DFT results

Calculations on In$_3$Ga$_2$As$_5$(010) (space group Cm) (thickness t = 8.5 Å) with PBE yield an E$_{vac}$ − E$_{CBM}$ of 4.03 eV.
With HSE03, we obtain for Sc$_3$AlN$_4$(010) (space group C2/m) (thickness t = 4.6 Å) an E$_{vac}$ − E$_{CBM}$ of 2.78 eV.
With PBEsol, we obtain for Ga$_2$Al$_3$As$_4$Sb(11$\bar{2}$0) (space group R3m) (thickness t = 4.1 Å) an E$_{vac}$ − E$_{CBM}$ of 3.75 eV.
Calculations on Te$_2$GeO$_6$(010) (space group P2$_1$/c) (thickness t = 6.9 Å) with r2SCAN yield an E$_{vac}$ − E$_{CBM}$ of 3.84 eV.
With PBE+D4, we obtain for an isolated sheet of Ga$_4$TeSe$_2$S (space group P2/m) (2 monolayers) an E$_{vac}$ − E$_{CBM}$ of 3.85 eV.
Calculations on the (11-20) surface of SnGe3 (space group R3m) (12.7 Å film, hydrogen-capped) with PBE yield an E$_{vac}$ − E$_{CBM}$ of 4.18 eV.
Calculations on MgLa$_2$TiO$_6$(010) (space group P2$_1$/c) (thickness t = 8.5 Å) with PBE yield an E$_{vac}$ − E$_{CBM}$ of 2.72 eV.
With PBEsol, we obtain for Zn$_5$SeTe$_4$(11$\bar{2}$0) (space group R3m) (thickness t = 6.4 Å) an E$_{vac}$ − E$_{CBM}$ of 3.77 eV.
With LDA, we obtain for antifluorite Li$_2$Te(111) (thickness t = 3.7 Å) an E$_{vac}$ − E$_{CBM}$ of 1.92 eV.
Calculations on an isolated sheet of WSe$_2$ with HSE06 yield an E$_{vac}$ − E$_{CBM}$ of 3.23 eV.
Calculations on AlBP$_2$(11$\bar{2}$0) (space group P3m1) (thickness t = 7.0 Å) with PBEsol yield an E$_{vac}$ − E$_{CBM}$ of 4.13 eV.
Calculations on scheelite-type RbTcO$_4$(001) (space group I4$_1$/a) (thickness t = 9.8 Å) with LDA yield an E$_{vac}$ − E$_{CBM}$ of 4.23 eV.
Calculations on YSc$_2$N$_3$(110) (space group I4/mmm) (thickness t = 4.6 Å) with PBEsol yield an E$_{vac}$ − E$_{CBM}$ of 2.68 eV.
With rev-vdW-DF2, we obtain for Hg$_2$Zn$_3$S$_5$(11$\bar{2}$0) (space group R3m) (thickness t = 3.9 Å) an E$_{vac}$ − E$_{CBM}$ of 3.95 eV.
Calculations on a sheet of PbHgSeTe (space group P63mc) (2 layers) with LAK (remark: doubtful) yield an E$_{vac}$ − E$_{CBM}$ of 5.43 eV.
Calculations on the (001) surface of high-temperature clinoenstatite (MgSiO3) (space group C2/c) (9.9 Å film) with HSE06@PBE yield an E$_{vac}$ − E$_{CBM}$ of 2.78 eV.
With PBE, we obtain for 4H-SiC(10$\bar{1}$0) (space group P6$_3$mc) (10.7-Å-thick slab passivated with hydrogen) an E$_{vac}$ − E$_{CBM}$ of 2.44 eV.
Calculations on the (100) surface of HfSiO4 (space group P-421m) (9.0 Å film) with PBE yield an E$_{vac}$ − E$_{CBM}$ of 2.57 eV.
Calculations on Li$_4$NH(001) (space group I4$_1$/a) (thickness t = 9.8 Å) with PBE0@PBE yield an E$_{vac}$ − E$_{CBM}$ of 1.04 eV.
Calculations on GaAlPSb(11$\bar{2}$0) (space group R3m) (thickness t = 4.1 Å) with HSE06@PBE yield an E$_{vac}$ − E$_{CBM}$ of 3.42 eV.
With LDA, we obtain for a sheet of WSTe (space group R3m) (1 layer) (remark: doubtful) an E$_{vac}$ − E$_{CBM}$ of 4.70 eV.
Calculations on an isolated sheet of skippenite (Bi$_2$Se$_2$Te) (space group R$\bar{3}$m) (1-layer slab) with LDA yield an E$_{vac}$ − E$_{CBM}$ of 5.04 eV.
With AM05, we obtain for GaAlAsSb(11$\bar{2}$0) (space group R3m) (thickness t = 8.5 Å) an E$_{vac}$ − E$_{CBM}$ of 3.81 eV.
With PBE, we obtain for an isolated sheet of Ge$_2$Sb$_2$S$_5$ (space group P$\bar{3}$m1) (2 monolayers) an E$_{vac}$ − E$_{CBM}$ of 4.91 eV.